Simulation summary

4H-silicon carbide (P6₃mc, #186), F-vacancy pair (FC–VSi), 4H polytype, charge +1, spin 1, on the hexagonal site of Si and the quasi-cubic site of C, about Cs symmetry, nucleus: C with 3 Si at 1.83 Å, with the most spin, mean of 3 alike by DD-PBE0 on HSE06 geometries → isotropic HFCC for ¹³C 63.1 MHz, dipolar ¹³C hyperfine coupling constant T (A∥ = a_iso + 2T) 22.6 MHz, site spin magnetisation (Voronoi-cell integration) 0.520 electrons